Cu3Si(111) slab in Pm-3m, cubic, terminated by Cu3Si over Cu3Si; DFT (r2SCAN); vertical relaxation of surface copper (negative towards the centre of the slab): 0.00 Å; vertical relaxation of surface silicon (negative towards the centre of the slab): 0.05 Å
Ga2Ru(001) slab in Fddd, orthorhombic, terminated by Ga2Ru over Ga2Ru; DFT (r2SCAN); vertical relaxation of surface ruthenium (negative towards the centre of the slab): -0.08 Å; vertical relaxation of surface gallium (negative towards the centre of the slab): 0.10 Å